Calculated properties

An O atom (bonded to 1 In, 1 Ga and 1 Zn; 2.83 Å from the defect) (the lower in coupling of 2 such) at an O vacancy holding two H (charge 0; as two H on metals; the missing O was bonded to 3 In and 1 Ga; nearest metals Ga at 1.9 Å, In at 2.3 Å, In at 2.4 Å, In at 2.8 Å and In at 3.6 Å) in a-InGaZnO₄ (low density, 5.53 g/cc) was studied in LAK on r²SCAN geometries (remark: such values missed their lab check; a learned potential made the glass; includes a lasting rearrangement of the glass; the sign means little, as η is near 1), where its ¹⁷O quadrupole coupling constant (C_Q) equals -4.55 MHz.